Calculated properties

HSE run on O vacancy plus added SH near the interface between amorphous SiO₂ and the amorphous InGaZnO₄ beneath it, 0.8 Å from interface 1 on the amorphous InGaZnO₄ side (remark: one site in one model; a lower structure may be missing; the passivant doesn't stay bonded at the defect; includes a wider rearrangement of the stack; not checked against measurements) finished: E_b (positive if bound) relative to an isolated SH radical at fixed charge +2 = 1.73 eV, BE w.r.t. free SH radical (E_F at amorphous InGaZnO₄ CB minimum, positive = bound) = 3.27 eV